First-principles data

formula & space group & system & method & remark & result \\
\hline
CaAl$_2$Se$_4$ & I422 & - & optB88-vdW & doubtful & orientationally averaged effective hole mass (harmonic average) 0.989 mₑ \\
HgGaAlSe$_4$ & I$\bar{4}$ & - & PBEsol & - & orientationally averaged effective hole mass (harmonic average) 0.291 mₑ; Voigt–Reuss–Hill shear modulus 20.10 GPa; VRH Young's modulus 50.91 GPa; elastic stiffness constant C$_{11}$ 51.88 GPa; elastic stiffness constant C$_{12}$ 23.29 GPa; elastic stiffness constant C$_{13}$ 30.75 GPa \\
Mg$_2$Bi$_2$O$_7$ & C2/m & - & HSE06 & doubtful & orientationally averaged effective hole mass (harmonic average) 1.344 mₑ \\
PbZn$_3$Se$_2$Te$_2$ & Cm & - & MS0 & - & orientationally averaged effective hole mass (harmonic average) 0.489 mₑ \\
Mo$_3$S$_4$SeTe & Cm & - & r2SCAN+D3(BJ) & - & orientationally averaged effective hole mass (harmonic average) 0.914 mₑ \\
MnSiO$_3$ & Pmma & - & TASK & not the ground state; doubtful & orientationally averaged effective hole mass (harmonic average) 3.150 mₑ \\
CsB$_2$NbO$_6$ & R$\bar{3}$m & - & r2SCAN+D3(BJ)-ATM & doubtful & orientationally averaged effective hole mass (harmonic average) 1.879 mₑ \\
LiZnSO4F & C2/c & - & r2SCAN & - & orientationally averaged effective hole mass (harmonic average) 2.050 mₑ \\
Sc2GeS4 & C2/m & - & r2SCAN & - & orientationally averaged effective hole mass (harmonic average) 0.812 mₑ \\
ordered In$_{0.6}$Al$_{0.4}$As & Imm2 & - & r2SCAN+D3(BJ) & - & orientationally averaged effective hole mass (harmonic average) 0.164 mₑ \\
CsRb$_2$Br$_3$ & P$\bar{3}$m1 & - & LDA & - & orientationally averaged effective hole mass (harmonic average) 1.129 mₑ; Voigt–Reuss–Hill shear modulus 7.56 GPa; VRH Young's modulus 19.97 GPa; elastic stiffness constant C$_{11}$ 28.81 GPa; elastic stiffness constant C$_{12}$ 10.54 GPa \\
K$_3$VSe$_4$ & I$\bar{4}$3m & - & PBEsol & - & orientationally averaged effective hole mass (harmonic average) 0.855 mₑ; elastic stiffness constant C$_{11}$ 39.06 GPa; elastic stiffness constant C$_{12}$ 5.84 GPa; elastic stiffness constant C$_{44}$ -4.04 GPa \\
Mg2Ag2Ga2Se3S3 & P1 & - & r2SCAN+D3(BJ) & - & orientationally averaged effective hole mass (harmonic average) 0.985 mₑ; ΔH$_{mix}$ relative to MgAgGaSe$_3$ (Cm) and MgAgGaS$_3$ (Cm) 4.263 meV per atom \\
NaBeN & Cmce & - & r2SCAN & doubtful & orientationally averaged effective hole mass (harmonic average) 2.133 mₑ \\
InGaAl6N8 & P3m1 & - & WC & - & orientationally averaged effective hole mass (harmonic average) 0.780 mₑ \\
SrMnF$_6$ & R$\bar{3}$m & - & r2SCAN & - & orientationally averaged effective hole mass (harmonic average) 4.260 mₑ; largest single-site spin moment (m$_{max}$) 2.565 Bohr magnetons \\
Ga$_4$AlAs$_2$N$_3$ & P1 & - & LDA & doubtful & orientationally averaged effective hole mass (harmonic average) 0.264 mₑ \\
RbPtO$_6$Cl & P312 & - & TASK & doubtful & orientationally averaged effective hole mass (harmonic average) 6.984 mₑ \\
Sr$_2$AgCuS$_4$ & C2/m & - & r2SCAN & doubtful: the gap is so narrow that the bands may be inverted & orientationally averaged effective hole mass (harmonic average) 0.786 mₑ \\
MgSc2GeO6 & R3 & - & vdW-DF-C09 & doubtful & orientationally averaged effective hole mass (harmonic average) 2.323 mₑ \\
LiAg$_4$Br$_5$ & I4/m & - & HSE06 & doubtful & orientationally averaged effective hole mass (harmonic average) 0.745 mₑ \\
BiSbSe$_2$Te & Cm & - & HSE06+D3(BJ) & - & orientationally averaged effective hole mass (harmonic average) 0.197 mₑ; ΔH$_{mix}$ relative to Sb$_2$Se$_2$Te (R3m) and Bi$_2$Se$_2$Te (R3m) 2.014 meV per atom \\
ordered RbIBr$_{0.5}$Cl$_{0.5}$ & P$\bar{1}$ & 2/2 SL & r2SCAN & doubtful & orientationally averaged effective hole mass (harmonic average) 2.369 mₑ \\
B$_4$CO$_4$ & I$\bar{4}$ & - & r2SCAN & - & orientationally averaged effective hole mass (harmonic average) 1.677 mₑ \\
elpasolite Rb$_2$NaAlF$_6$ & - & - & r2SCAN & doubtful & orientationally averaged effective hole mass (harmonic average) 4.477 mₑ \\
Pb2SSe & C2/m & - & TASK & doubtful & orientationally averaged effective hole mass (harmonic average) 0.172 mₑ \\
Ga5As4Sb & Imm2 & - & r2SCAN+D3(BJ)-ATM & - & orientationally averaged effective hole mass (harmonic average) 0.113 mₑ \\
PbCd2Te3 & Imm2 & - & PBEsol & doubtful & orientationally averaged effective hole mass (harmonic average) 0.470 mₑ \\
KRbCl2F2 & Cmcm & - & PBEsol & doubtful & orientationally averaged effective hole mass (harmonic average) 3.195 mₑ \\
AgCuZnSiSe4 & I-4 & - & TASK & - & orientationally averaged effective hole mass (harmonic average) 1.078 mₑ \\
TaS$_2$H & R3m & - & r2SCAN+D3(BJ) & - & orientationally averaged effective hole mass (harmonic average) 0.819 mₑ \\
CdB2SiO6 & R-3 & - & LDA+U & - & orientationally averaged effective hole mass (harmonic average) 1.665 mₑ \\